DFT results

Ag11CuV12F72 (P2/m) by hybrid DFT (HSE06) => calculated electronic band gap 0.08 eV
LiSc4Zn5 (C2/m) by DFT (r2SCAN) => calculated electronic band gap 0.00 eV
RbNaHo2O4 (P-6m2) by hybrid DFT (HSE06) (remark: 4f levels left out) => calculated electronic band gap 5.37 eV
Ga10Ge9N26Zn6 (P3) by hybrid DFT (HSE06) => calculated electronic band gap 3.14 eV